Computed values

formula; case; method; remark; energy change on moving the atom from the ninth to the fourth layer, beneath a dimer row [eV]
clean Si(001)-2×1, strained by +3.0% in its plane; neutral Bi atom on Si's site, 2.51 nm² cell; HSE06-D3(BJ)//r2SCAN+rVV10; "r2SCAN+rVV10 missed its lab check; a bare dimer is flat rather than buckled in some state; includes a rearrangement of the surface; its electronic state is in doubt; on this stretched face a flat dimer may be lower; the reference has a trapped carrier, so it depends on that one's depth"; -0.26
clean Si(001)-2x1 surface whose first and second atomic layers are Ge; neutral S atom on Si's site, lateral cell area of 2.36 nm²; RPBE//r2SCAN+rVV10; "r2SCAN+rVV10 missed its lab check; includes a rearrangement of the surface; may include the trapping of the dopant's carrier"; -1.33